Simulation summary

ordered Ba₀.₅Sr₀.₅Hf₀.₅Ti₀.₅O₃ in F4̄3m, No. 216 was studied in WC (remark: doubtful: it includes the strain energy of another functional's geometry), where its enthalpy of mixing ΔH_mix from the R3m end members BaSrTi₂O₆ and BaSrHf₂O₆ equals 1.671 meV atom⁻¹.